Simulation summary

We ran r²SCAN on tetragonal AuGa4Pd in P4/mmm (remark: metallic, and in good metals electrons carry most of the heat) and found that its B/G is 4.99, its longitudinal acoustic velocity is 3.67 km/s, its transverse acoustic velocity is 1.46 km/s, its mean sound speed is 1.66 km/s, its θD is 188 K and its κ_min is 0.53 W/(m·K).